First-principles data

| Compound | System | Functional | Remark | Result |
|---|---|---|---|---|
| bare (0001)-oriented cobalt surface | surface Co atom (bonded to 9 Co, and to F of the adsorbate; 0.1 Å above the adsorbate-free surface's top heavy atom; one of 3 alike) beside adsorbed atomic F, 1.19 nm⁻² coverage | r²SCAN ΔSCF on r²SCAN+rVV10 geometries | its lab check passed, but had no case like this; about the mean of a spin-split line | Co 2p3/2 chemical shift referenced to the substrate's own Co 2p3/2 line -0.11 eV; initial-state component of the Co 2p3/2 binding energy shift with respect to the substrate line -0.15 eV; final-state component of the Co 2p3/2 CLS (referenced to the substrate line) 0.04 eV |
| Ir(111) with a quarter monolayer of O adsorbed at fcc hollows in a (2×2) pattern | Co atom (bonded to 7 C, and to Ir of the surface) of intact adsorbed CoCp(CO)2, 0.98 nm⁻² coverage | PBEsol ΔSCF on r²SCAN+rVV10 geometries | not checked against measurements; at best metastable, as a reacted form is lower; a bond of the surface opens; less sure for a transition metal in a compound | core-level Co 2p3/2 binding-energy shift (relative to Co bonded to 7 C in gaseous CoCp(CO)2, after adding the adsorbate-free surface's work function) -1.68 eV |